First-principles data

Sb3O4Br [P4/mmm] was studied in GGA-PBEsol (remark: doubtful), where its mean electronic relative permittivity equals 7.831 and its long-wavelength refractive index (mean over directions) equals 2.799.

the aluminum indium arsenide Al3InAs4 [#215] was studied in BLYP (remark: doubtful), where its mean electronic relative permittivity equals 11.61 and its long-wavelength refractive index (mean over directions) equals 3.407.

Within r²SCAN, La2LiNaS2Se4Sr2 [#38] is found to have a mean electronic relative permittivity of 5.385 and a long-wavelength refractive index (mean over directions) of 2.321.

Within r²SCAN, AcBrS [#129] is found to have a mean electronic relative permittivity of 4.418, a long-wavelength refractive index (mean over directions) of 2.102 and a birefringence (extraordinary less ordinary index) of -0.087.

Within GGA-PBEsol, the vanadium cobalt silicide VCoSi [#216] (remark: doubtful) is found to have a mean electronic relative permittivity of 27.98, a mean lattice thermal conductivity at 300 K of 58.62 W/(m K), a mean lattice thermal conductivity at 300 K with a single isotope of each element of 59.39 W/(m K) and a long-wavelength refractive index (mean over directions) of 5.289.

Within GGA-PBEsol, Ba4OP2 [#64] (-0.5% biaxial strain in the (001) plane) (remark: doubtful) is found to have a mean electronic relative permittivity of 8.518 and a long-wavelength refractive index (mean over directions) of 2.918.

Within GGA-PBEsol, the rubidium potassium silver arsenide RbKAgAs [#11] (remark: doubtful) is found to have a mean electronic relative permittivity of 7.021 and a long-wavelength refractive index (mean over directions) of 2.650.

Cd4Mg2S3Se3 [#156] (+2% biaxial strain in the (0001) plane, other dimensions held) was studied in r2SCAN+D3(BJ)-ATM, where its mean electronic relative permittivity equals 5.198 and its long-wavelength refractive index (mean over directions) equals 2.280.

Ba2SSe3Sr2 [#47] was studied in r²SCAN, where its mean electronic relative permittivity equals 4.636 and its long-wavelength refractive index (mean over directions) equals 2.153.

GaInO6SnSr [#146] was studied in SOGGA, where its mean electronic relative permittivity equals 4.562, its long-wavelength refractive index (mean over directions) equals 2.136 and its birefringence (extraordinary less ordinary index) equals -0.025.

Within AK13, CsAg2RhF6 [R-3] is found to have a mean electronic relative permittivity of 2.648, a long-wavelength refractive index (mean over directions) of 1.627 and a birefringence (extraordinary less ordinary index) of -0.019.

the copper silver aluminum bromide CuAgAl2Br8 [#5] was studied in r2SCAN+D4, where its mean electronic relative permittivity equals 3.271 and its long-wavelength refractive index (mean over directions) equals 1.809.

the potassium indium chloride KInCl3 [#146] (+0.5% biaxial strain in the (0001) plane) was studied in AK13, where its mean electronic relative permittivity equals 2.720 and its long-wavelength refractive index (mean over directions) equals 1.649.

Within GGA-PBEsol, the rubidium potassium zinc antimonide RbKZn2Sb2 [#164] (remark: doubtful) is found to have a mean electronic relative permittivity of 15.02 and a long-wavelength refractive index (mean over directions) of 3.876.

Within EV93, Ag2Ga2S3Te [#5] is found to have a mean electronic relative permittivity of 6.928 and a long-wavelength refractive index (mean over directions) of 2.632.

Within GGA-PBEsol, BaGa2Se6Si [#1] is found to have a mean electronic relative permittivity of 7.330 and a long-wavelength refractive index (mean over directions) of 2.707.